1. amorphous Si3N4 with 4.3 NH2 and 4.3 NH per nm², reaction N-H* + Si(NCO)4 → N-Si(NCO)3* + HNCO, 1.16 nm² cell, gas at 10 Pa: transition-state theory on optB88-vdW//r²SCAN+rVV10 (remark: not checked against measurements; its edge-sharing tetrahedra may be unusually reactive; one patch of a glass that a learned potential made; the slab has a lower form) Ea for desorption of the gaseous product (Arrhenius, 250 °C) 0.51 eV, log10 k_des (k_des in s⁻¹) for the gaseous product at 250 °C 11.4
2. amorphous HfO2 with 6.7 OH per nm², reaction [C4H9S]* + HfCpCl3 → Cl* + [C4H9S]Hf(C5H5)Cl2 (HfCpCl3 = trichloro(cyclopentadienyl)hafnium) at a full inhibitor layer of butanethiol (bound by BuSH + OH* → C4H9S* + H2O; 3.3 per nm²), 1.19 nm² cell, gas at 10 Pa: transition-state theory on ωB97M-V//r²SCAN+rVV10 (remark: not checked against measurements; in the adsorbed product the ligand only bridges to the surface; one patch of a glass that a learned potential made; with estimated vibrations) Ea for desorption of the gaseous product (Arrhenius, 250 °C) 1.09 eV, log10 k_des (k_des in s⁻¹) for the gaseous product at 250 °C 9.4
3. OH- and H-passivated Si(100)-(2×1) with one of each on every dimer and the OH groups lined up on a single side of the row, reaction O-H* + Hf(NEtMe)4 → O-Hf(NEtMe)3* + HNEtMe (Hf(NEtMe)4 = tetrakis(ethylmethylamido)hafnium), 1.18 nm² surface unit cell, gas-phase pressure of 10 Pa: transition-state theory on optB88-vdW//r²SCAN+rVV10 (remark: not checked against measurements; an upper limit) Ea for desorption of the gaseous product (Arrhenius, 250 °C) 0.82 eV, log10 k_des (k_des in s⁻¹) for the gaseous product at 250 °C 11.4
4. clean Ru(0001) surface, reaction C4H7O2* + H2O → nPrCOOH + OH* at a full inhibitor layer of butanoic acid (bound by nPrCOOH → C4H7O2* + ½ H2; 6.3 per nm²), 1.57 nm² surface unit cell, gas-phase pressure of 10 Pa: transition-state theory on rev-vdW-DF2//r²SCAN+rVV10 (remark: r2SCAN+rVV10 missed its lab check on layers' densities and losses) Ea for desorption of the gaseous product (Arrhenius, 250 °C) 0.93 eV, log10 k_des (k_des in s⁻¹) for the gaseous product at 250 °C 11.2
5. SiOCH model surface of methylated a-SiO2 (2.8 Si-CH3/nm², 1.4 OH/nm²), reaction Mo(PhEt)2 → Mo(PhEt)* + PhEt (Mo(PhEt)2 = bis(ethylbenzene)molybdenum), 1.45 nm² surface unit cell, gas-phase pressure of 10 Pa: transition-state theory on optB88-vdW//r²SCAN+rVV10 (remark: not checked against measurements; one patch of a glass that a learned potential made; the slab may have a lower form) Ea for desorption of the gaseous product (Arrhenius, 250 °C) 0.72 eV, log10 k_des (k_des in s⁻¹) for the gaseous product at 250 °C 10.9
6. amorphous WO3 with 4.1 OH per nm² (a model of tungsten's native oxide), carrying the product of O-H* + Ru(dmpd)2 → O-Ru(dmpd)* + Hdmpd, reaction Ru(dmpd)* + H2 → RuH* + Hdmpd, 1.46 nm² surface unit cell, gas-phase pressure of 10 Pa: transition-state theory on r²SCAN+rVV10 (remark: not checked against measurements; a structure isn't fully relaxed; one patch of a glass that a learned potential made; the precursor's own reaction is doubtful) Ea for desorption of the gaseous product (Arrhenius, 250 °C) 3.77 eV, log10 of the pre-exponential factor for product desorption in s⁻¹ at 250 °C 20.0, log10 k_des (k_des in s⁻¹) for the gaseous product at 250 °C -16.3
7. hydroxylated rutile SnO2(110), with 4.7 terminal OH and 4.7 bridging OH per nm², reaction O-H* + MoF6 → O-MoF5* + HF, 1.29 nm² cell, gas at 10 Pa: transition-state theory on ωB97M-V//r²SCAN+rVV10 (remark: not checked against measurements; other bonds change too; sensitive to the slab's thickness) Ea for desorption of the gaseous product (Arrhenius, 250 °C) 0.65 eV, log10 k_des (k_des in s⁻¹) for the gaseous product at 250 °C 9.1
8. hydroxyl-covered wurtzite ZnO(0001) (bridging OH coverage 5.6 nm⁻²), reaction [C6H6N]* + MoCl5 → Cl* + [C6H6N]MoCl4 at a full inhibitor layer of aniline (bound by aniline + OH* → C6H6N* + H2O; 4.9 per nm²), less one molecule per cell,, 1.44 nm² surface unit cell, gas-phase pressure of 10 Pa: transition-state theory on HSE06-D3(BJ)//r²SCAN+rVV10 (remark: not checked against measurements; in the adsorbed product the ligand only bridges to the surface; its electronic state is in doubt; other bonds change too; the polar slab has an unscreened field; the reference layer relaxed to a lower form; with estimated vibrations) Ea for desorption of the gaseous product (Arrhenius, 400 °C) 1.72 eV, log10 k_des (k_des in s⁻¹) for the gaseous product at 400 °C 6.0
9. native oxide of Co metal (wurtzite CoO(0001) model, 5.7 bridging OH groups per nm²), reaction Ru(PhEt)(Et-chd) → Ru(PhEt)* + Et-chd (Ru(PhEt)(Et-chd) = (1-ethyl-1,4-cyclohexadiene)(ethylbenzene)ruthenium), 1.40 nm² surface unit cell, gas-phase pressure of 10 Pa: transition-state theory on rev-vdW-DF2//r²SCAN+rVV10 (remark: not checked against measurements; this method nearly closes the oxide's gap) Ea for desorption of the gaseous product (Arrhenius, 250 °C) 0.52 eV, log10 k_des (k_des in s⁻¹) for the gaseous product at 250 °C 11.7
10. bare TiN(100) slab, reaction C2F3O2* + H2 → CF3COOH + H* at a full inhibitor layer of CF3COOH (bound by CF3COOH → C2O2F3* + ½ H2; 5.6 per nm²), 1.78 nm² surface unit cell, gas-phase pressure of 10 Pa: transition-state theory on rev-vdW-DF2//r²SCAN+rVV10 (remark: r2SCAN+rVV10 missed its lab check on layers' densities and losses) Ea for desorption of the gaseous product (Arrhenius, 250 °C) 0.95 eV, log10 k_des (k_des in s⁻¹) for the gaseous product at 250 °C 9.4
11. amorphous MoO3 with 4.1 OH per nm² (a model of molybdenum's native oxide), carrying the product of O-H* + Ru(tmm)(CO)3 → O-Ru(CO)3(tmm·H)*, reaction Ru(CO)3(tmm·H)* + H2 → Ru(CO)2(tmm·H)(H2)* + CO, 1.46 nm² surface unit cell, gas-phase pressure of 10 Pa: transition-state theory on ωB97M-V//r²SCAN+rVV10 (remark: not checked against measurements; one patch of a glass that a learned potential made; with estimated vibrations) Ea for desorption of the gaseous product (Arrhenius, 250 °C) 0.21 eV, log10 k_des (k_des in s⁻¹) for the gaseous product at 250 °C 11.7
12. θ-TaN(0001), with a full layer of NH in the places of the next N, reaction N-H* + Ru(EtCp)2 → N-Ru(EtCp)* + EtCpH (Ru(EtCp)2 = bis(ethylcyclopentadienyl)ruthenium), 0.89 nm² cell, gas at 10 Pa: transition-state theory on rev-vdW-DF2//r²SCAN+rVV10 (remark: not checked against measurements; its electronic state is in doubt) Ea for desorption of the gaseous product (Arrhenius, 250 °C) 0.54 eV, log10 k_des (k_des in s⁻¹) for the gaseous product at 250 °C 11.9
13. Cu2O(100) with 5.6 bridging OH per nm² (a model of copper's native oxide), carrying the product of O-H* + Mo(NMe2)4 → O-Mo(NMe2)3* + HNMe2, reaction Mo(NMe2)3* + H2 → MoH(NMe2)2* + HNMe2, 1.43 nm² surface unit cell, gas-phase pressure of 10 Pa: transition-state theory on r²SCAN+rVV10 (remark: not checked against measurements; a structure isn't fully relaxed) Ea for desorption of the gaseous product (Arrhenius, 250 °C) 0.84 eV, log10 of the pre-exponential factor for product desorption in s⁻¹ at 250 °C 17.8, log10 k_des (k_des in s⁻¹) for the gaseous product at 250 °C 9.7
14. hydroxylated monoclinic ZrO2(-111), with 4.5 bridging OH per nm², carrying the product of O-H* + Mo(NMe2)4 → O-Mo(NMe2)3* + HNMe2, reaction Mo(NMe2)3* + H2 → MoH(NMe2)2* + HNMe2 (with further changes of bonds), 1.33 nm² cell, gas at 10 Pa: transition-state theory on optB88-vdW//r²SCAN+rVV10 (remark: not checked against measurements; a structure isn't fully relaxed; other bonds change too; the precursor's own reaction is doubtful) Ea for desorption of the gaseous product (Arrhenius, 250 °C) 0.50 eV, log10 k_des (k_des in s⁻¹) for the gaseous product at 250 °C 12.8
15. clean Mo(110) surface, reaction C11H19O2* + H2 → Hthd + H* at a full inhibitor layer of 2,2,6,6-tetramethyl-3,5-heptanedione (enol) (bound by Hthd → C11H19O2* + ½ H2; 1.3 per nm²), 1.54 nm² surface unit cell, gas-phase pressure of 10 Pa: transition-state theory on optB88-vdW//r²SCAN+rVV10 (remark: r2SCAN+rVV10 missed its lab check on layers' densities and losses) Ea for desorption of the gaseous product (Arrhenius, 250 °C) 2.64 eV, log10 k_des (k_des in s⁻¹) for the gaseous product at 250 °C -5.5
16. amorphous Ta2O5 with 4.7 OH per 100 Å² of surface, reaction O-H* + SiMe3(NMe2) → O-SiMe3* + HNMe2 (SiMe3(NMe2) = (dimethylamino)trimethylsilane), 1.27 nm² surface unit cell, gas-phase pressure of 10 Pa: transition-state theory on optB88-vdW//r²SCAN+rVV10 (remark: not checked against measurements; one patch of a glass that a learned potential made; the slab has a lower form) Ea for desorption of the gaseous product (Arrhenius, 250 °C) 0.44 eV
17. clean Cu(111) surface, reaction C6H9* + H2 → BuCCH + H* at a full inhibitor layer of 1-hexyne (bound by BuCCH → C6H9* + ½ H2; 6.1 per nm²), 1.48 nm² surface unit cell, gas-phase pressure of 10 Pa: transition-state theory on optB88-vdW//r²SCAN+rVV10 (remark: r2SCAN+rVV10 missed its lab check on layers' densities and losses) Ea for desorption of the gaseous product (Arrhenius, 250 °C) 1.53 eV, log10 k_des (k_des in s⁻¹) for the gaseous product at 250 °C 5.2
18. bare Pt(111), reaction C5H7O2* + H2 → Hacac + H* at a full inhibitor layer of acetylacetone (enol) (bound by Hacac → C5H7O2* + ½ H2; 2.4 per nm²), 1.67 nm² cell, gas at 10 Pa: transition-state theory on optB88-vdW//r²SCAN+rVV10 (remark: r2SCAN+rVV10 missed its lab check on layers' densities and losses) Ea for desorption of the gaseous product (Arrhenius, 250 °C) 0.95 eV, log10 k_des (k_des in s⁻¹) for the gaseous product at 250 °C 9.0
19. GaN(0001) with 0.75 ML OH + 0.25 ML H2O on the surface Ga atoms, reaction O-H* + MoO2Cl2 → O-MoO2Cl* + HCl, 1.05 nm² surface unit cell, gas-phase pressure of 10 Pa: transition-state theory on ωB97M-V//r²SCAN+rVV10 (remark: not checked against measurements; other bonds change too; the polar slab has an unscreened field; the slab has a lower form) Ea for desorption of the gaseous product (Arrhenius, 250 °C) 0.31 eV, log10 k_des (k_des in s⁻¹) for the gaseous product at 250 °C 12.6